PET-OMat-S (machine-learned potential) gives Sr2GeTe4 [P21/m] a lowest optical phonon at the zone centre (negative if imaginary) of -39.87 cm⁻¹.
HSE06+D3 predicts that C₁₂H₁₂N₂Se₂ [P1̄] (external pressure of 3 GPa) has a calculated band gap of 2.87 eV.